DFT results

1. Cd3MnTe4 [Pmm2], (001) in-plane biaxial strain of +4.5%: DFT-r2SCAN conduction-band effective mass 0.14 mₑ
2. SiO2 (silicon(IV) oxide) [C2/c], uniaxial strain ∥ [100]: -0.75%: DFT-PBEsol (remark: doubtful) harmonic mean of the directional hole effective masses 2.465 mₑ
3. ZnSnO2 [P4/nmm]: rVV10 calculated density 5.719 g/cc, mean nearest-neighbour (NN) spacing 2.100 Å, unit cell dimension a 3.925 Å, c lattice constant 8.148 Å, mean Zn-site bond distance (CN = 4) 2.042 Å
4. α-cobalt sulphate, (100) in-plane biaxial strain of -2.4%: DFT-r2SCAN net magnetic moment μ 0.50 μ_B/atom
5. Al2B4N5As [Cm]: rev-vdW-DF2 theoretical band gap 0.00 eV
6. Li2GeO3 [Cmc21], +0.5% biaxial strain in the (010) plane: rigid-ion Morse (force field) E_strain 0.180 meV atom⁻¹, average in-plane stress (σxx + σyy)/2 (tensile > 0) 0.545 GPa
7. ordered Na0.5Li0.5NbO3 [R3], biaxially strained by +3% in the (11-20) plane, cell otherwise fixed: DFT-PBEsol theoretical band gap 3.92 eV
8. MoS2Se2Ti [P-6m2], (0001) in-plane biaxial strain of -2%: DFT (LDA) density of states within about 0.2 eV of the Fermi energy 0.285 states/eV per atom
9. SnSb (tin antimonide) [Pmna], (001) in-plane biaxial strain of -1%: DFT-PBEsol average in-plane stress (σxx + σyy)/2 (tensile > 0) -0.622 GPa
10. ordered Cd0.5Zn0.5Te [R3m], (0001) in-plane biaxial strain of -0.75%: bond-order (force field) E_strain 0.591 meV atom⁻¹, average in-plane stress (σxx + σyy)/2 (tensile > 0) -0.487 GPa
11. TiNbSi4 [F222], -1.6% uniaxial strain along [100]: SevenNet-l3i5 (machine-learned potential) volume per atom 14.4 Å³ per atom
12. MoSiC2 [P3m1], +3% biaxial strain in the (11-20) plane: DFT-PBEsol out-of-plane strain normal to (11-20) -2.261 %
13. W3NbSe2Te6 [Pm]: rev-vdW-DF2 volume per atom 25.6 Å³ per atom
14. Cu4AlGa3O8 [P-3m1]: DFT-PBE volume per atom 11.1 Å³ per atom
15. TaReS2Se2 [P-6m2]: PBE+D3(BJ) theoretical band gap 0.00 eV
16. ScAlO3 (scandium orthoaluminate) [R-3c]: DFT-r2SCAN harmonic mean of the directional hole effective masses 0.933 mₑ
17. CoCu3 [R-3m]: DFT (LDA) ΔEf 0.08 eV per atom
18. AlAsBN [P-6m2]: DFT (LDA) second-order elastic constant C13 7.07 GPa, second-order elastic constant C33 31.85 GPa, second-order elastic constant C44 8.15 GPa, Poisson's ratio from the Hill-averaged bulk and shear moduli 0.263
19. CdCl2-type manganese dichloride: DFT (LDA) (remark: not the ground state) net magnetic moment μ 1.67 μ_B/atom
20. CuInO6Sn2 [Pmm2], uniaxial strain ∥ [001]: -1.2%: DFT-PBEsol density of states within about 0.2 eV of the Fermi energy 0.235 states/eV per atom, spin polarization near the Fermi level -69.06 %, maximum local spin moment 0.150 μ_B, E_strain 0.554 meV atom⁻¹, uniaxial stress σ (positive in tension) -1.120 GPa
21. In2AlN3 [P-3m1], +2.4% uniaxial strain along [11-20], other dimensions held: DFT-PBEsol mean nearest-neighbour (NN) spacing 2.213 Å, smallest first-neighbour distance of nitrogen 2.105 Å, maximum first-shell bond length around nitrogen 2.330 Å
22. Bi2Cs [Fd-3m]: DFT (LDA) volume per atom 35.9 Å³ per atom
23. AgCoCu2 [Pmm2]: r²SCAN+rVV10 net magnetic moment μ 0.42 μ_B/atom
24. Ge2SbScTe5 [P3m1]: rev-vdW-DF2 harmonic mean of the directional hole effective masses 0.123 mₑ